DFT results

## SiO₂ film on (112̄0)-oriented 4H-SiC, C atom (bonded to 1 H at 1.10 Å and 3 Si at 1.85 to 1.88 Å; bonded to the added H; 2.2 Å into the 4H-SiC from the interface) at a Si vacancy with added 2 H (charge -2; 2.2 Å into the 4H-SiC from the interface) in a stack
HSE06 results
remark: one small model of the interface
carbon partial atomic charge (IAO scheme, ground state): -1.02 e